Computed values

| crystal | space group | method | result |
|---|---|---|---|
| monoclinic CHf₂N₄Ta₃ | No. 8 | PBEsol | mean distance from Ta to its 6 nearest neighbours 2.217 Å |
| TaVNbTe6 | Cm | PBEsol | mean distance from Ta to its 6 nearest neighbours 2.772 Å; mean distance from V to its 6 nearest neighbours 2.677 Å |
| triclinic As₃Nb₂PTa₂ | No. 1 | PBE | mean distance from Ta to its 6 nearest neighbours 2.608 Å |
| monoclinic yttrium tantalum oxide (YTaO₄) | No. 14 | PBE | mean distance from Ta to its 6 nearest neighbours 2.015 Å |